Task: estimate the SG4 result for Ta₂NbC₃ [P3̄m1].
Answer: D(E) averaged from about 0.4 eV below to about 0.4 eV above EF 0.313 states/eV per atom

Task: estimate the DFT (r2SCAN) result for IrCo₂Pt [P4/nmm] (remark: doubtful: it includes the strain energy of another functional's geometry).
Answer: E_f 0.03 eV atom⁻¹

Q: What does DFT (r2SCAN) give for a neutral Cu-on-Al antisite in PtCu2Al [I-4m2] (32-atom cell, from the pure elements)?
A: The ΔEf is 1.14 eV.

Task: estimate the PET-OMat-S (machine-learned potential) result for NbWMn4 [P-3m1].
Answer: atomic volume 12.8 Å³ per atom

Task: estimate the DFT (PBEsol) result for Ti₃S [Cmcm].
Answer: bulk modulus B 153 GPa

Task: estimate the hybrid DFT (HSE06) result for a neutral oxygen interstitial in In₂GaN₃ [Cc] (relative to the pure elements, supercell of 36 atoms) (remark: doubtful: it includes the strain energy of another functional's geometry).
Answer: ΔEf 1.04 eV

Task: estimate the DFT (r2SCAN) result for La₃MnInS₇ [P6₃] (remark: not the ground state).
Answer: elastic stiffness c33 68.54 GPa, elastic stiffness c44 30.60 GPa, maximum local spin moment 4.410 Bohr magnetons, Poisson's ratio (Voigt–Reuss–Hill average) 0.278, longitudinal wave velocity of the polycrystalline aggregate 4.422 km s⁻¹ and shear sound speed (polycrystalline) 2.454 km s⁻¹

Q: What does DFT (r2SCAN) give for Ag₃AuO₆ [P1]?
A: The atomic volume is 12.7 Å³ per atom.

Q: What does DFT (r2SCAN) give for a freestanding sheet of Ga₂SeS [Imm2] (1L nanosheet)?
A: The ionization potential (IP) is 6.23 eV.

Q: What does AM05 give for B19 TiAu?
A: The magnetic moment per atom is 0.29 μB/atom.

Task: estimate the DFT-LDA result for ZnCd₅Se₃Te₃ [Pm].
Answer: calculated bandgap energy 0.00 eV

Q: What does DFT (r2SCAN) give for Al₃GaP₃Sb [Amm2]?
A: The E_f is -0.53 eV atom⁻¹.

Q: What does DFT (r2SCAN) give for Ga substituting for Al in Fe3Al [I4/mmm] (1 in 8)?
A: The D(E) averaged from about 0.4 eV below to about 0.4 eV above EF is 0.716 states/eV per atom, the spin polarization around the Fermi energy is -47.24 %, the cell spin magnetic moment is 55.27 Bohr magnetons and the maximum local spin moment is 2.533 Bohr magnetons.

Q: What does hybrid DFT (HSE06) give for the (010) FrSeO₂F surface [P2₁/m] (slab thickness = 9.9 Å)?
A: The calculated direct band gap is 5.029 eV.

Q: What does hybrid DFT (HSE06) give for Ba₄Al₃InSn₄H₄ [P3m1]?
A: The calculated bandgap energy is 0.99 eV.

Q: What does DFT (r2SCAN) give for a neutral iridium monovacancy (next to 11 Ir and 1 Nb) in NbIr₈ [I4/mmm] (periodic cell with 27 atoms)?
A: The D(E) averaged from about 0.4 eV below to about 0.4 eV above EF is 0.923 states/eV per atom.